Simulation summary

crystal, case, theory, remark, result
aluminum vacancy at the aluminum-terminated (001) face of Al3V in the D022 structure, "non-reconstructed surface, lowest-γ termination", DFT-PBEsol, the same calculation in r2SCAN missed its lab check on pure metals' adatoms; this ideal face wouldn't be stable in equilibrium, migration barrier 0.32 eV
Cu6 adsorbed on single-layer 1T-SnS2, "adsorption only, no surface reaction", r2SCAN+rVV10, "this method missed its lab check; a larger cell may hold a lower, longer shape; rests on an intact structure that is metastable against reacting with the surface; the flat form isn't level", energy of the heaped or upright form less the flat-lying form -0.39 eV